Calculated properties

formula & symmetry & system & theory & remark & formation energy [eV] \\
\hline
C1 In1 N1 Zr3 & P-3m1, No. 164 & neutral zirconium monovacancy (VZr) (next to 3 C), 36-atom cell, from the pure elements & PET-OMAD-S (machine-learned potential) & - & 5.10 \\
Ag2 Au1 F6 Ga1 & C2/m, No. 12 & neutral interstitial oxygen (O(i)), 30-atom cell, from the pure elements & PBEsol & - & 1.56 \\
As2 Te1 & P-3m1, No. 164 & neutral tellurium monovacancy (VTe) (3-fold site), 63-atom cell, Te-rich & SevenNet-l3i5 (machine-learned potential) & doubtful: it includes the strain energy of another functional's geometry & 0.56 \\
Ta2NbSi3C6 & P3m1 & neutral Si-on-C antisite (site 1 of 6), 36-atom cell, from the pure elements & PBEsol & - & 2.23 \\
Au1 Ba2 Ca1 & R3m, No. 160 & neutral barium self-interstitial (Ba(i)), 28-atom cell, from the pure elements & PBEsol & doubtful: the cell, or its vacuum, may be too small for this result & -0.15 \\
Ge1 Si1 Sr1 Zn2 & I4mm, No. 107 & neutral silicon monovacancy (VSi), 25-atom cell, from the pure elements & HSE06 & doubtful: it includes the strain energy of another functional's geometry & 0.87 \\
C3 Hf4 N3 Nb2 & P2/m, No. 10 & neutral carbon self-interstitial (C(i)), 24-atom cell, from the pure elements & OFR2 & doubtful: it includes the strain energy of another functional's geometry & 4.92 \\
Mn1 O4 Ti1 & P21/c, No. 14 & neutral titanium monovacancy (VTi), 36-atom cell, from the pure elements & r²SCAN+rVV10 & - & 15.05 \\
Ag1 Sr1 Te3 V1 & P21/m, No. 11 & neutral vanadium antisite on the tellurium site (next to 1 Ag and 2 V), 24-atom cell, from the pure elements & MACE-MPA-0 (machine-learned potential) & - & 4.26 \\
S5 Se5 Ta2 W3 & Cm, No. 8 & neutral sulfur monovacancy (VS) (site 2 of 5), 30-atom cell, from the pure elements & rVV10 & - & 3.26 \\
As2 In3 P1 & P63mc, No. 186 & neutral phosphorus monovacancy (VP), 36-atom cell, from the pure elements & LDA & doubtful: it includes the strain energy of another functional's geometry & 2.48 \\
Co12 Nb1 Ta1 Ti2 & P4/mmm, No. 123 & neutral cobalt monovacancy (VCo) (next to 8 Co, 2 Ta and 2 Ti), 32-atom cell, from the pure elements & PET-OMat-S (machine-learned potential) & - & 1.85 \\
HfTiGe2O8 & Imm2 & neutral Ge vacancy (site 1 of 2), 24-atom cell, from the pure elements & PBEsol & doubtful & 10.79 \\
Ge1 Si14 Sn1 & Cm, No. 8 & neutral silicon monovacancy (VSi) (site 13 of 14), 48-atom cell, from the pure elements & LDA & doubtful: it includes the strain energy of another functional's geometry & 3.21 \\
Se5 Ti3 & P-1, No. 2 & neutral selenium monovacancy (VSe) (site 4 of 5), 32-atom cell, Ti-rich & r²SCAN-L & doubtful: it includes the strain energy of another functional's geometry & 1.38 \\
Al1 C2 Hf4 Te1 & P-6m2, No. 187 & neutral aluminum antisite on the hafnium site (AlHf) (site 1 of 2), 32-atom cell, from the pure elements & PET-OMat-S (machine-learned potential) & - & 2.29 \\
Ba3PtAs4 & Immm & neutral He interstitial, 40-atom cell, from the pure elements & r2SCAN & - & 0.32 \\
PdZrWSe6 & - & neutral W-on-Se antisite (site 6 of 6) in a sheet, 27-atom cell, from the pure elements & HSE06 & doubtful: it includes the strain energy of another functional's geometry & 3.99 \\
Ru2PtGa4 & I4/mmm & neutral He interstitial, 28-atom cell, from the pure elements & r²SCAN+SOC & doubtful: it includes the strain energy of another functional's geometry & 1.25 \\
In3 N8 Sc4 Y1 & C2/m, No. 12 & neutral nitrogen monovacancy (VN) (next to 2 In and 4 Sc), 32-atom cell, from the pure elements & PBEsol & - & 2.55 \\
Al2 Ga1 In1 P4 & I-42m, No. 121 & neutral phosphorus monovacancy (VP), 40-atom cell, from the pure elements & LDA & doubtful: it includes the strain energy of another functional's geometry & 3.78 \\
Mg2 S5 Zn3 & I-4m2, No. 119 & neutral interstitial oxygen (O(i)), 50-atom cell, from the pure elements & SevenNet-0 (machine-learned potential) & doubtful & -0.58 \\
Ti2Nb2C3 & P-1 & neutral Ti-on-Nb antisite, 28-atom cell, from the pure elements & SevenNet-0 (machine-learned potential) & - & -0.57 \\
Ag2 F5 Pd1 & P-1, No. 2 & neutral fluorine monovacancy (VF) (site 3 of 3), 32-atom cell, from the pure elements & r2SCAN & doubtful & 2.87 \\